Simulation summary

crystal; symmetry; method; formation energy [eV/atom]
AuClIRb; #160; DFT-PBEsol; -1.0
GeMn₂PrSi; #63; PET-OMat-S (machine-learned potential); -0.5
Ga₄Mg; #87; DFT-r2SCAN; 0.0
TiP2S6; R3; rVV10; -0.7